Formula; Symmetry; Functional; Density [g/cm³]; Energy above competing phases [meV/atom]; Cohesive energy [eV/atom]; States at Fermi level [per eV per atom]
Rb2Ba2Pt; R-3m, rhombohedral; r2SCAN+rVV10; 3.59; 24; 2.82; 0.66